compound & case & theory & remark & result \\
\hline
gaseous OsMe3 & name: trimethylosmium & binary-encounter-Bethe (BEB) theory on Hartree-Fock orbitals with an ωB97M-V threshold & not checked against measurements; Hartree-Fock's electronic state may differ from DFT's & peak value of the total electron ionisation cross-section Q_ion 16.1 Å²; electron energy at which the ionization cross section peaks 70 eV \\
gaseous Mg(SH) & name: (sulfanyl)magnesium & binary-encounter-Bethe (BEB) theory on Hartree-Fock orbitals with an ωB97M-V threshold & not checked against measurements & peak value of the total electron ionisation cross-section Q_ion 8.17 Å²; electron energy at which the ionization cross section peaks 48 eV \\
gaseous SnBr4 & name: tin tetrabromide & binary-encounter-Bethe (BEB) theory on Hartree-Fock orbitals with an ωB97M-V threshold & not checked against measurements & peak value of the total electron ionisation cross-section Q_ion 18.5 Å²; electron energy at which the ionization cross section peaks 62 eV \\
gaseous GeH2(NH2)2 & name: diaminogermane & binary-encounter-Bethe (BEB) theory on Hartree-Fock orbitals with an ωB97M-V threshold & not checked against measurements & peak value of the total electron ionisation cross-section Q_ion 9.40 Å²; electron energy at which the ionization cross section peaks 72 eV \\
gaseous SiCpCl & name: chloro(cyclopentadienyl)silicon & binary-encounter-Bethe (BEB) theory on Hartree-Fock orbitals with an ωB97M-V threshold & not checked against measurements & peak value of the total electron ionisation cross-section Q_ion 17.1 Å²; electron energy at which the ionization cross section peaks 68 eV \\
gaseous SnH3(OSiMe3) & name: trihydrido(trimethylsiloxo)tin & binary-encounter-Bethe (BEB) theory on Hartree-Fock orbitals with an ωB97M-V threshold & not checked against measurements & peak value of the total electron ionisation cross-section Q_ion 17.8 Å²; electron energy at which the ionization cross section peaks 72 eV \\
gaseous HNCO & name: isocyanic acid & binary-encounter-Bethe (BEB) theory on Hartree-Fock orbitals with an ωB97M-V threshold & - & peak value of the total electron ionisation cross-section Q_ion 4.54 Å² \\
gaseous GeH2 & name: germylene & binary-encounter-Bethe (BEB) theory on Hartree-Fock orbitals with an ωB97M-V threshold & - & peak value of the total electron ionisation cross-section Q_ion 5.04 Å² \\
gaseous RuH2Cl & name: chlorodihydridoruthenium & binary-encounter-Bethe (BEB) theory on Hartree-Fock orbitals with an ωB97M-V threshold & not checked against measurements; Hartree-Fock's electronic state may differ from DFT's; a species has a lower, rearranged form & peak value of the total electron ionisation cross-section Q_ion 9.49 Å²; electron energy at which the ionization cross section peaks 72 eV \\
gaseous W(C6H6)2 & name: bis(benzene)tungsten & binary-encounter-Bethe (BEB) theory on Hartree-Fock orbitals with an ωB97M-V threshold & not checked against measurements; Hartree-Fock's electronic state may differ from DFT's & peak value of the total electron ionisation cross-section Q_ion 38.1 Å²; electron energy at which the ionization cross section peaks 64 eV \\
gaseous SF3 & name: sulfur trifluoride & binary-encounter-Bethe (BEB) theory on Hartree-Fock orbitals with an ωB97M-V threshold & - & peak value of the total electron ionisation cross-section Q_ion 5.50 Å² \\
gaseous Si(OH)2(OEt) & name: ethoxodihydroxosilicon & binary-encounter-Bethe (BEB) theory on Hartree-Fock orbitals with an ωB97M-V threshold & not checked against measurements & peak value of the total electron ionisation cross-section Q_ion 12.7 Å²; electron energy at which the ionization cross section peaks 85 eV \\
gaseous Mo(OMe)4 & name: tetramethoxomolybdenum & binary-encounter-Bethe (BEB) theory on Hartree-Fock orbitals with an ωB97M-V threshold & not checked against measurements; its ionization threshold is unsure; Hartree-Fock's electronic state may differ from DFT's; a ground state's spin is unsure & peak value of the total electron ionisation cross-section Q_ion 21.8 Å²; electron energy at which the ionization cross section peaks 85 eV \\
gaseous Si(allyl)Me3 & name: (allyl)trimethylsilane & binary-encounter-Bethe (BEB) theory on Hartree-Fock orbitals with an ωB97M-V threshold & not checked against measurements & peak value of the total electron ionisation cross-section Q_ion 19.3 Å²; electron energy at which the ionization cross section peaks 72 eV \\
gaseous Si(NMe2)(OEt) & name: (dimethylamido)(ethoxo)silicon & binary-encounter-Bethe (BEB) theory on Hartree-Fock orbitals with an ωB97M-V threshold & not checked against measurements & peak value of the total electron ionisation cross-section Q_ion 17.5 Å²; electron energy at which the ionization cross section peaks 76 eV \\
gaseous MoCl2 & name: molybdenum dichloride & binary-encounter-Bethe (BEB) theory on Hartree-Fock orbitals with an ωB97M-V threshold & not checked against measurements; Hartree-Fock's electronic state may differ from DFT's & peak value of the total electron ionisation cross-section Q_ion 11.1 Å²; electron energy at which the ionization cross section peaks 70 eV \\